First-principles data

rutile SnO2 (P42/mnm) (+1.5% biaxial strain in the (100) plane, other dimensions held) was studied in HSE06, where its mean distance to the nearest neighbour equals 2.080 Å, its shortest distance from O to its first shell of neighbours equals 2.080 Å and its longest distance from O to its first shell of neighbours equals 2.081 Å. CuAgRb2Te2 (P-6m2) (on the lattice of K2AgCuTe2) was studied in r²SCAN, where its mean distance to the nearest neighbour equals 2.991 Å and its mean distance from the Rb site to its 12 nearest neighbours equals 3.631 Å.